First-principles data

formula & space group & case & method & remark & result \\
\hline
YLu2TaO7 & Cmcm & Cd substituting for Lu, 1 in 8 & HSE06 hybrid DFT & - & theoretical widest gap near the Fermi level 3.484 eV; theoretical gap between filled and empty levels 1.681 eV; net spin moment of the cell 1 μB; largest spin moment on one atom 0.747 μB \\
Y-Ir compound YIr$_3$ & C2/m & - & r2SCAN meta-GGA & - & volume 18 Å³/atom \\
Mg-Au-Zn compound Mg$_4$AuZn$_3$ & R-3m & (10-10) surface, thickness t = 4.0 Å & BEEF-vdW & - & work function 3.8 eV \\
Pt-Au compound PtAu & Cmmm & (100) surface, thickness t = 9.7 Å & r2SCAN meta-GGA & - & work function 5.0 eV \\
Cd$_3$SSe$_2$ & Cc & (010) surface, thickness t = 12.7 Å & HISS & - & ionization potential 6.6 eV \\
Mg$_2$CdZnO$_4$ (magnesium cadmium zinc oxide) & Cm & (010) surface, thickness t = 5.0 Å & r2SCAN+rVV10 & doubtful: it includes the strain energy of another functional's geometry & surface energy 1.4 J/m2 \\
C$_3$CoN$_3$Sr$_3$ & P6$_3$/m & (0001) surface, thickness t = 10.7 Å & HSE06 hybrid DFT & - & ionization potential 2.3 eV \\
MgGa$_2$SnN$_4$ (magnesium gallium tin nitride) & I-42m & Bi dopant on a Sn site (BiSn), 1-in-4 replacement & HSE06 hybrid DFT & doubtful: it includes the strain energy of another functional's geometry & substitution energy 3.1 eV \\
Y$_2$FeNiGe$_4$ (yttrium iron nickel germanide) & Amm2 & (010) surface, thickness t = 4.1 Å & r2SCAN meta-GGA & - & density of states within about 0.2 eV of the Fermi level 0.564 states/eV per atom \\
Mn$_2$Rh$_6$B (manganese rhodium boride) & Fm-3m & neutral B-site vacancy (VB), simulation box of 36 atoms & HSE06 hybrid DFT & - & density of states within about 0.4 eV of the Fermi level 0.530 states/eV per atom; spin polarisation near the Fermi level -5.42 %; largest spin moment on one atom 4.418 μB \\
Sc6Ru5Sn & C2/m & - & r2SCAN meta-GGA & - & density of states within about 0.4 eV of the Fermi level 0.401 states/eV per atom \\
Al$_2$C$_3$Hf$_8$N$_3$ & P-3m1 & P dopant on a N site (PN) (site 2 of 2), 1-in-9 replacement & TM & - & density of states within about 0.4 eV of the Fermi level 0.264 states/eV per atom \\
ordered GaSe$_{0.75}$S$_{0.25}$ & C2/m & P dopant on a S site (PS), 1-in-4 replacement & rVV10 & doubtful: it relaxed to a cell whose proportions differ from the given one's by over 8% & net spin moment of the cell 0.545 μB; largest spin moment on one atom 0.103 μB \\
F$_4$H$_2$Sr & Fddd & - & HSE06 hybrid DFT & - & median energy of the optical transitions 19.64 eV \\
Cs$_2$K$_2$Na$_4$Se$_3$Te & Pm & - & B1WC & doubtful: it includes the strain energy of another functional's geometry & energy of mixing from CsKNa2Te2 and CsKNa2Se2 in the P21/m structure 10.69 meV/atom \\
BaSrY$_2$O$_5$ (barium strontium yttrium oxide) & Cm & - & HLE17 & doubtful & hole mass (harmonic mean over directions) 1.719 m_e \\